First-principles data

## cubic MoRuSi in F4̄3m
DFT-PBEsol results
elastic stiffness coefficient c44: 100.1 GPa
VRH Poisson's ratio: 0.343
longitudinal acoustic velocity (polycrystalline average): 6.553 km s⁻¹
polycrystalline transverse sound velocity: 3.205 km s⁻¹
elastic-constant Debye temperature T_D: 426.4 K